Within r2SCAN+rVV10, WSe$_{2}$(0001) [P6$_{3}$/mmc] covered by MgAl$_{2}$C$_{2}$(0001) [P-3m1] is found to have an interfacial work of separation of 0.612 J/m², a shortest interatomic distance across the interface of 2.75 Å and an interfacial dipole energy of -0.175 eV.
Within r2SCAN+rVV10, CdAs$_{2}$(110) [I4$_{1}$22] covered by BaPd(010) [Cmcm] is found to have a shortest interatomic distance across the interface of 2.58 Å and an interfacial dipole energy of -1.47 eV.
the Sc$_{2}$Se$_{3}$(001) [Fddd]/SnTe(110) [Fm-3m] interface was studied in r2SCAN+rVV10 with HSE06 band edges, where its ΔE$_{v}$ (Sc$_{2}$Se$_{3}$ relative to SnTe) equals -0.828 eV and its ΔE$_{c}$ (Sc$_{2}$Se$_{3}$ relative to SnTe) equals 0.166 eV.
Ba$_{3}$Nb$_{2}$O$_{8}$(01-12) [R-3m] covered by YPd$_{3}$(110) [Pm-3m], fit 2 was studied in r2SCAN+rVV10 with HSE06 band edges (remark: this method failed a lab check: a barrier's change between two metals on one substrate), where its n-type barrier height equals 1.53 eV and its p-type barrier height equals 4.66 eV.
InAs(110) [F-43m] covered by LaAlO$_{3}$(11-20) [R-3c] was studied in r2SCAN+rVV10, where its interfacial work of separation equals 0.778 J/m², its shortest interatomic distance across the interface equals 2.17 Å and its interfacial dipole energy equals -0.448 eV.
Within r2SCAN+rVV10, C(110) [Fd-3m] covered by MgWO$_{4}$(110) [P2/c] is found to have a shortest interatomic distance across the interface of 1.48 Å.
LuNiSb(110) [F-43m] covered by SiSe$_{2}$(010) [Ibam] was studied in r2SCAN+rVV10, where its interfacial work of separation equals 0.882 J/m², its shortest interatomic distance across the interface equals 2.37 Å and its interfacial dipole energy equals 0.910 eV.
Pnma P2O5(100) on I-42d AgAlTe2(110) was studied in r2SCAN+rVV10 with HSE06 band edges, where its ΔE$_{v}$ (P$_{2}$O$_{5}$ relative to AgAlTe$_{2}$) equals -6.33 eV and its ΔE$_{c}$ (P$_{2}$O$_{5}$ relative to AgAlTe$_{2}$) equals -0.686 eV.
CuGaSe$_{2}$(101) [I-42d] covered by RbSmO$_{2}$(10-14) [R-3m], fit 2 was studied in r2SCAN+rVV10, where its interfacial work of separation equals 0.572 J/m², its shortest interatomic distance across the interface equals 1.79 Å and its interfacial dipole energy equals -1.86 eV.
Pm-3m Ni3Si(111) on Fm-3m Au(111) was studied in r2SCAN+rVV10, where its interfacial work of separation equals 2.96 J/m², its shortest interatomic distance across the interface equals 2.43 Å and its interfacial contact potential equals -0.246 eV.
AlSb(110) [F-43m] covered by GeO$_{2}$(110) [P4$_{2}$/mnm] was studied in r2SCAN+rVV10, where its interfacial work of separation equals 1.52 J/m², its shortest interatomic distance across the interface equals 1.83 Å and its interfacial dipole energy equals 0.999 eV.
RuTe$_{2}$(100) [Pa-3] covered by NaI(100) [Fm-3m] was studied in r2SCAN+rVV10, where its interfacial work of separation equals 0.418 J/m², its shortest interatomic distance across the interface equals 3.04 Å and its interfacial dipole energy equals -0.917 eV.
the InAs(110) [F-43m]/Si$_{2}$CN$_{4}$(100) [Aea2] interface was studied in r2SCAN+rVV10 with HSE06 band edges, where its ΔE$_{v}$ (InAs relative to Si$_{2}$CN$_{4}$) equals 1.51 eV and its ΔE$_{c}$ (InAs relative to Si$_{2}$CN$_{4}$) equals -3.96 eV.
Within r2SCAN+rVV10, I4mm BaSrTi2O6(110) [perovskite (100)] on F-43m AlP(100), fit 2 is found to have an interfacial work of separation of 1.84 J/m², a shortest interatomic distance across the interface of 1.75 Å and an interfacial dipole energy of -0.550 eV.
CdZnTe$_{2}$(100) [P-4m2] [zincblende (110)] covered by MnAs(10-10) [P6$_{3}$/mmc] was studied in r2SCAN+rVV10 with HSE06 band edges (remark: this method failed a lab check: a barrier's change between two metals on one substrate), where its n-type barrier height equals 0.751 eV and its p-type barrier height equals 0.778 eV.
PbTi$_{3}$O$_{7}$(001) [P2$_{1}$/m] covered by MoP(0001) [P-6m2] was studied in r2SCAN+rVV10 with HSE06 band edges (remark: this method failed a lab check: a barrier's change between two metals on one substrate), where its n-type barrier height equals 0.572 eV and its p-type barrier height equals 2.71 eV.
Within HSE06+SOC, an In$_{0.0625}$Al$_{0.9375}$As$_{0.3125}$Sb$_{0.6875}$/InAs heterostructure, (001) orientation, at the in-plane lattice constant of InAs is found to have a ΔE$_{c}$ (InAs relative to In$_{0.0625}$Al$_{0.9375}$As$_{0.3125}$Sb$_{0.6875}$) of -1.28 eV, a ΔE$_{v}$ (In$_{0.0625}$Al$_{0.9375}$As$_{0.3125}$Sb$_{0.6875}$ relative to InAs) of 0.132 eV, a calculated band gap of In$_{0.0625}$Al$_{0.9375}$As$_{0.3125}$Sb$_{0.6875}$ of 1.44 eV and a calculated band gap of InAs of 0.300 eV.
Within r2SCAN meta-GGA, bcc metallic lithium is found to have a calculated band gap of 0.0 eV. Experimentally, Li (Im-3m) has a band gap of 0 eV (bcc, a metal, no gap).
CdTe(110) [F-43m] covered by YSi$_{2}$(001) [I4$_{1}$/amd] was studied in r2SCAN+rVV10 with HSE06 band edges (remark: this method failed a lab check: a barrier's change between two metals on one substrate), where its n-type barrier height equals 0.419 eV and its p-type barrier height equals 0.872 eV.
Within HSE06+SOC, an In$_{0.9375}$Ga$_{0.0625}$As$_{0.5625}$Sb$_{0.4375}$/AlGaSb (Al content 18.75%) heterostructure, (110) orientation, at the in-plane lattice constant of InP$_{0.5}$Sb$_{0.5}$ is found to have a ΔE$_{c}$ (Al$_{0.1875}$Ga$_{0.8125}$Sb relative to In$_{0.9375}$Ga$_{0.0625}$As$_{0.5625}$Sb$_{0.4375}$) of 0.665 eV, a ΔE$_{v}$ (In$_{0.9375}$Ga$_{0.0625}$As$_{0.5625}$Sb$_{0.4375}$ relative to Al$_{0.1875}$Ga$_{0.8125}$Sb) of -0.185 eV, a calculated band gap of In$_{0.9375}$Ga$_{0.0625}$As$_{0.5625}$Sb$_{0.4375}$ of 0.0811 eV and a calculated band gap of Al$_{0.1875}$Ga$_{0.8125}$Sb of 0.561 eV.
MoTe$_{2}$(0001) [P6$_{3}$/mmc] covered by YSi$_{2}$(103) [I4$_{1}$/amd] was studied in r2SCAN+rVV10 (remark: this method failed a lab check: work of separation), where its interfacial work of separation equals 0.400 J/m².
Sr$_{2}$Ta$_{2}$O$_{7}$(010) [Cmcm] covered by AlGaAs$_{2}$(100) [P-4m2] [zincblende (110)] was studied in r2SCAN+rVV10, where its interfacial work of separation equals 1.17 J/m², its shortest interatomic distance across the interface equals 1.89 Å and its interfacial dipole energy equals 1.87 eV.
I-42d CuAlS2(110) on Fd-3m Si(100), fit 3 was studied in r2SCAN+rVV10 with HSE06 band edges, where its ΔE$_{v}$ (CuAlS$_{2}$ relative to Si) equals -1.15 eV and its ΔE$_{c}$ (CuAlS$_{2}$ relative to Si) equals 0.873 eV.
the Li$_{3}$NbO$_{4}$(110) [I-43m]/VFeSb(110) [F-43m] interface was studied in r2SCAN+rVV10 with HSE06 band edges, where its ΔE$_{v}$ (Li$_{3}$NbO$_{4}$ relative to VFeSb) equals -3.56 eV and its ΔE$_{c}$ (Li$_{3}$NbO$_{4}$ relative to VFeSb) equals 0.476 eV.
TaC(100) [Fm-3m] covered by V$_{3}$Sn(100) [Pm-3n] was studied in r2SCAN+rVV10, where its interfacial work of separation equals 3.00 J/m², its shortest interatomic distance across the interface equals 1.95 Å and its interfacial contact potential equals 0.165 eV.
GaAs/AlAs0.875Sb0.125 on GaAs(001) was studied in HSE06+SOC, where its ΔE$_{c}$ (AlAs$_{0.875}$Sb$_{0.125}$ relative to GaAs) equals 0.0308 eV, its ΔE$_{v}$ (GaAs relative to AlAs$_{0.875}$Sb$_{0.125}$) equals 0.289 eV, its calculated band gap of GaAs equals 1.30 eV and its calculated band gap of AlAs$_{0.875}$Sb$_{0.125}$ equals 1.62 eV.
Within r2SCAN+rVV10, CdCl$_{2}$(0001) [R-3m] covered by WC(11-20) [P-6m2] (remark: this method failed a lab check: work of separation) is found to have an interfacial work of separation of 0.594 J/m².
Within r2SCAN+rVV10, GaAs(100) [F-43m] covered by TiS$_{2}$(0001) [P-3m1] is found to have an interfacial work of separation of 0.439 J/m², a shortest interatomic distance across the interface of 2.40 Å and an interfacial dipole energy of 1.10 eV.
P21/c Ba2TiO4(010) on C2/m Al2O3(100) was studied in r2SCAN+rVV10, where its interfacial work of separation equals 0.700 J/m², its shortest interatomic distance across the interface equals 1.80 Å and its interfacial dipole energy equals -1.22 eV.
Within a dielectric-dependent hybrid+SOC, β-Al0.75Ga1.25O3/β-Al0.25Ga1.75O3 on β-Al1.25In0.5Ga0.25O3(010) is found to have a ΔE$_{c}$ (β-Al$_{0.25}$Ga$_{1.75}$O$_{3}$ relative to β-Al$_{0.75}$Ga$_{1.25}$O$_{3}$) of -0.518 eV, a calculated band gap of β-Al$_{0.75}$Ga$_{1.25}$O$_{3}$ of 5.71 eV and a calculated band gap of β-Al$_{0.25}$Ga$_{1.75}$O$_{3}$ of 5.20 eV.
P21/m ZrTe3(10-1) on F-43m GaN(110) was studied in r2SCAN+rVV10 (remark: this method failed a lab check: work of separation), where its interfacial work of separation equals 0.671 J/m².
Within r2SCAN+rVV10, W(100) [Im-3m] covered by Ir$_{4}$Si$_{5}$(100) [P2$_{1}$/m] is found to have an interfacial work of separation of 4.99 J/m², a shortest interatomic distance across the interface of 2.40 Å and an interfacial contact potential of 0.336 eV.